| crystal | system | theory | remark | common logarithm of the jump frequency in s⁻¹ for the lowest-barrier H migration step among metal cations, charge state +1, at 100 °C | common logarithm of the jump frequency in s⁻¹ for the lowest-barrier H migration step among metal cations, charge state +1, at 250 °C | common logarithm of the jump frequency in s⁻¹ for the lowest-barrier H migration step among metal cations, charge state +1, at 400 °C |
|---|---|---|---|---|---|---|
| an O vacancy holding one H in amorphous InGaZnO4 | mean over sites | HSE06 + transition-state theory with r2SCAN prefactors | a learned potential made the glass; not checked against measurements; in r2SCAN it would probably ionise first at some sites | -11.4 | -4.3 | -0.4 |